Calculated properties

Task: estimate the PET-OMat-S (machine-learned potential) result for La6InSe8 (space group Fm-3m).
Answer: VRH shear modulus G 25.06 GPa, VRH Young's modulus 65.24 GPa, elastic stiffness coefficient c11 130.3 GPa, elastic stiffness coefficient c12 17.12 GPa, elastic stiffness coefficient c44 13.48 GPa and Poisson's ratio (Voigt–Reuss–Hill average) 0.302

Q: What does r2SCAN give for Mg2MnSe3 (space group Imm2, #44) (parallel spin alignment)?
A: The highest spin magnetic moment among all atomic sites is 4.423 μ_B.

Task: estimate the rVV10 result for C6H8N2O2Se (space group P21/c, #14).
Answer: conduction-band effective mass 1.27 m_e

Task: estimate the LDA (VWN) result for Fe5Ga (space group P4/mmm, #123) (in the unit cell of Fe5Si).
Answer: electronic DOS in a window of about ±0.2 eV centered on the Fermi energy 1.053 states/eV per atom, spin polarisation near the Fermi level -2.99 % and highest spin magnetic moment among all atomic sites 2.339 μ_B

Q: What does GFN1-xTB (tight binding) give for SnSi7 (space group P-4m2, #115)?
A: The frequency of the lowest Γ-point optical mode (negative values denote imaginary frequencies) is 59.61 1/cm.

Task: estimate the AM05 result for Ba2TlSbO6 (space group R-3, #148).
Answer: calculated direct gap Eg,dir 0.760 eV

Task: estimate the HSE06 result for MgMnF6 (space group Fm-3m, #225) (parallel spin alignment).
Answer: highest spin magnetic moment among all atomic sites 2.829 μ_B

Q: What does MACE-MPA-0 (machine-learned potential) give for Mn2Pt3Au3 (space group Pmmm, #47)?
A: The bulk modulus B is 169 GPa.

Task: estimate the vdW-DF2 result for HfZrS2Se2 (space group P2/m, #10).
Answer: volume 26.5 Å^3/atom

Q: What does HSE06 give for AgZnGaSe3 (space group Cm, #8) (+1.5% [010] uniaxial strain)?
A: The a-axis length is 13.60 angstrom, the cell length b is 4.088 angstrom, the c-axis length is 5.900 angstrom, the theoretical density is 5.390 g/cm³, the nearest-neighbor distance averaged over all atoms is 2.454 angstrom and the shortest Se nearest-neighbour distance is 2.364 angstrom.

Q: What does Hartree-Fock give for beta-MoSi2 (space group P6222) (-1% uniaxial strain along [11-20])?
A: The median photon energy hν for optical transitions is 9.857 eV.

Task: estimate the PBEsol result for a 2D sheet of Sb2SeS2 (isotropic in-plane strain of -1.5%).
Answer: mh* (harmonic average over directions) 0.575 m_e, ΔE vs. the undeformed cell 1.892 meV per atom and average in-plane stress σ2D (+ tensile, − compressive) -0.485 N/m

Q: What does vdW-DF-C09 give for Mg2MnPN4 (space group Fmm2, #42)?
A: The net spin moment is 0.00 μ_B/atom.

Task: estimate the PBEsol+SOC result for Ti2PtAl3 (space group P63/mmc, #194) (+1% (0001) biaxial strain) (remark: doubtful).
Answer: net spin moment 0.08 μ_B/atom

Q: What does r2SCAN give for Hg3MgS2Se2 (space group Cmm2, #35)?
A: The theoretical density is 6.539 g/cm³, the nearest-neighbor distance averaged over all atoms is 2.536 angstrom, the a-axis length is 8.465 angstrom, the cell length b is 8.492 angstrom, the c-axis length is 5.992 angstrom and the mean Mg-site bond distance (CN = 4) is 2.516 angstrom.

Q: What does PBEsol give for MgZn3Se4 (space group Cm)?
A: The θD from elastic constants is 256.7 K.